Simulation summary

Q: What does r2SCAN give for wurtzite GaN with Si on 6.25% of the cation sites and compensating vacancies on 2.08% of the cation sites (stress-free, one quasi-random Ga44Si3N48 cell, single domain) (remark: not checked against measurements)?
A: The 33 component of the piezoelectric stress tensor e is 0.75 C m⁻², the 31 component of the piezoelectric stress tensor e is -0.39 C m⁻², the 15 component of the piezoelectric stress tensor e is -0.29 C m⁻² and the piezoelectric modulus e31,f of a laterally clamped film is -0.57 C m⁻².

Task: estimate the PBEsol result for wurtzite Al0.75Sc0.25N in which Si replaces 8.33% of the cations and C replaces 8.33% of the anions (fully relaxed, single Al32Sc12Si4C4N44 SQS, single domain) (remark: not checked against measurements).
Answer: 33 component of the piezoelectric stress tensor e 2.56 C m⁻², 31 component of the piezoelectric stress tensor e -0.75 C m⁻², 15 component of the piezoelectric stress tensor e -0.25 C m⁻² and piezoelectric modulus e31,f of a laterally clamped film -2.22 C m⁻²

Q: What does HSE06 give for Ga-doped wurtzite AlN with Ga on 66.7% of cation sites (fully relaxed, single Ga32Al16N48 SQS, single domain) (remark: not checked against measurements)?
A: The 33 component of the piezoelectric stress tensor e is 0.97 C m⁻², the 31 component of the piezoelectric stress tensor e is -0.47 C m⁻², the 15 component of the piezoelectric stress tensor e is -0.32 C m⁻² and the piezoelectric modulus e31,f of a laterally clamped film is -0.71 C m⁻².

Task: estimate the PBEsol result for wurtzite-type Al0.75Sc0.25N containing Zr at 6.25% of cation sites and charge-balancing cation vacancies at 2.08% of cation sites ((0001)-oriented film at -3% biaxial strain, single Al32Sc12Zr3N48 special quasirandom structure, monodomain) (remark: not checked against measurements).
Answer: 33 component of the piezoelectric stress tensor e 1.97 C m⁻², 31 component of the piezoelectric stress tensor e -0.77 C m⁻², 15 component of the piezoelectric stress tensor e -0.46 C m⁻² and piezoelectric modulus e31,f of a laterally clamped film -1.83 C m⁻²

Q: What does LDA give for wurtzite GaN with Gd on 33.3% of the cation sites ((0001) film at -1% biaxial strain, one quasi-random Ga32Gd16N48 cell, single domain) (remark: not checked against measurements)?
A: The 33 component of the piezoelectric stress tensor e is 1.39 C m⁻², the 31 component of the piezoelectric stress tensor e is -0.74 C m⁻², the 15 component of the piezoelectric stress tensor e is -0.47 C m⁻² and the piezoelectric modulus e31,f of a laterally clamped film is -1.48 C m⁻².

Task: estimate the PBEsol result for Al-doped polar orthorhombic HfO2 (Pca2₁) with Al on 6.25% of cation sites and charge-compensating vacancies on 1.56% of O sites ((001) film, 0% biaxial strain, Hf30Al2O63 SQS cell, single domain, axis 1 = long axis, axis 3 ∥ P (fluorite reference)) (remark: not checked against measurements).
Answer: 33 component of the piezoelectric stress tensor e -1.42 C m⁻², 31 component of the piezoelectric stress tensor e -1.97 C m⁻², 32 component of the piezoelectric stress tensor e -1.59 C m⁻², 15 component of the piezoelectric stress tensor e -0.41 C m⁻² and 24 component of the piezoelectric stress tensor e 0.85 C m⁻²

Task: estimate the LDA result for Gd-doped polar orthorhombic Hf0.5Zr0.5O2 (Pca2₁) with Gd on 6.25% of cation sites and charge-compensating vacancies on 1.56% of O sites ((111) film, +1% biaxial strain, Hf15Zr15Gd2O63 SQS cell, single domain, axis 1 = long axis, axis 3 ∥ P (fluorite reference)) (remark: not checked against measurements).
Answer: 33 component of the piezoelectric stress tensor e -1.39 C m⁻², 31 component of the piezoelectric stress tensor e -1.12 C m⁻², 32 component of the piezoelectric stress tensor e -1.50 C m⁻², 15 component of the piezoelectric stress tensor e -0.13 C m⁻² and 24 component of the piezoelectric stress tensor e 0.75 C m⁻²

Q: What does LDA give for La-doped polar orthorhombic Hf0.5Zr0.5O2 (Pca2₁) with La on 6.25% of cation sites and charge-compensating vacancies on 1.56% of O sites ((111) film, +1% biaxial strain, Hf15Zr15La2O63 SQS cell, single domain, axis 1 = long axis, axis 3 ∥ P (fluorite reference)) (remark: not checked against measurements)?
A: The 33 component of the piezoelectric stress tensor e is -1.48 C m⁻², the 31 component of the piezoelectric stress tensor e is -1.40 C m⁻², the 32 component of the piezoelectric stress tensor e is -1.62 C m⁻², the 15 component of the piezoelectric stress tensor e is -0.20 C m⁻² and the 24 component of the piezoelectric stress tensor e is 0.71 C m⁻².

Q: What does r2SCAN+rVV10 give for polar orthorhombic (Pca21) Hf0.5Zr0.5O2 with Al on 18.8% of the cation sites and compensating vacancies on 4.69% of the O sites (stress-free, one quasi-random Hf13Zr13Al6O61 cell, single domain, axis 1 the long one and 3 along the polarization as counted from fluorite) (remark: not checked against measurements)?
A: The 33 component of the piezoelectric stress tensor e is -1.42 C m⁻², the 31 component of the piezoelectric stress tensor e is -0.72 C m⁻², the 32 component of the piezoelectric stress tensor e is -0.91 C m⁻², the 15 component of the piezoelectric stress tensor e is 0.00 C m⁻² and the 24 component of the piezoelectric stress tensor e is 0.43 C m⁻².

Task: estimate the r2SCAN+rVV10 result for La-doped polar orthorhombic ZrO2 (Pca2₁) with La on 6.25% of cation sites and charge-compensating vacancies on 1.56% of O sites ((111) film, 0% biaxial strain, Zr30La2O63 SQS cell, single domain, axis 1 = long axis, axis 3 ∥ P (fluorite reference)) (remark: not checked against measurements).
Answer: 33 component of the piezoelectric stress tensor e -1.62 C m⁻², 31 component of the piezoelectric stress tensor e -1.63 C m⁻², 32 component of the piezoelectric stress tensor e -1.91 C m⁻², 15 component of the piezoelectric stress tensor e -0.29 C m⁻² and 24 component of the piezoelectric stress tensor e 0.69 C m⁻²

Q: What does r2SCAN+rVV10 give for polar orthorhombic (Pca21) ZrO2 with Si on 3.12% of the cation sites (cell and ions relaxed to zero stress, single Zr31SiO64 SQS cell, single-domain state, 1 along the long axis, 3 along P measured from the fluorite phase) (remark: not checked against measurements)?
A: The 33 component of the piezoelectric stress tensor e is -1.83 C m⁻², the 31 component of the piezoelectric stress tensor e is -1.98 C m⁻², the 32 component of the piezoelectric stress tensor e is -2.02 C m⁻², the 15 component of the piezoelectric stress tensor e is -0.39 C m⁻² and the 24 component of the piezoelectric stress tensor e is 0.97 C m⁻².

Task: estimate the HSE06 result for wurtzite Al0.83Sc0.17N:O with 12.5% anion-site substitution and 4.17% of cation sites vacant for charge compensation (fully relaxed, single Al38Sc8N42O6 SQS, single domain) (remark: not checked against measurements).
Answer: 33 component of the piezoelectric stress tensor e 2.30 C m⁻², 31 component of the piezoelectric stress tensor e -0.82 C m⁻², 15 component of the piezoelectric stress tensor e -0.27 C m⁻² and piezoelectric modulus e31,f of a laterally clamped film -1.96 C m⁻²

Q: What does PBEsol give for wurtzite-structure Al0.67Sc0.33N containing 4.17 at.% calcium and 4.17 at.% titanium relative to total cations (fully relaxed, single Al28Sc16Ti2Ca2N48 SQS, single domain) (remark: not checked against measurements)?
A: The 33 component of the piezoelectric stress tensor e is 2.79 C m⁻², the 31 component of the piezoelectric stress tensor e is -0.72 C m⁻², the 15 component of the piezoelectric stress tensor e is -0.25 C m⁻² and the piezoelectric modulus e31,f of a laterally clamped film is -2.92 C m⁻².

Task: estimate the LDA result for wurtzite-structure ZnO containing 8.33 at.% lithium and 8.33 at.% gallium relative to total cations (fully relaxed, single Zn40Li4Ga4O48 SQS, single domain) (remark: not checked against measurements).
Answer: 33 component of the piezoelectric stress tensor e 1.31 C m⁻², 31 component of the piezoelectric stress tensor e -0.69 C m⁻², 15 component of the piezoelectric stress tensor e -0.51 C m⁻² and piezoelectric modulus e31,f of a laterally clamped film -1.37 C m⁻²

Q: What does LDA give for wurtzite AlN ((0001) film at +3% biaxial strain, single domain) (remark: not checked against measurements)?
A: The 33 component of the piezoelectric stress tensor e is 2.32 C m⁻², the 31 component of the piezoelectric stress tensor e is -0.52 C m⁻², the 15 component of the piezoelectric stress tensor e is -0.17 C m⁻² and the piezoelectric modulus e31,f of a laterally clamped film is -1.45 C m⁻².

Q: What does r2SCAN+rVV10 give for Mg-doped wurtzite Al0.67Sc0.33N with 6.25% cation substitution and compensating N vacancies on 2.08% of N sites (fully relaxed, single Al29Sc16Mg3N47 SQS, single domain) (remark: not checked against measurements)?
A: The 33 component of the piezoelectric stress tensor e is 2.67 C m⁻², the 31 component of the piezoelectric stress tensor e is -0.68 C m⁻², the 15 component of the piezoelectric stress tensor e is -0.26 C m⁻² and the piezoelectric modulus e31,f of a laterally clamped film is -2.52 C m⁻².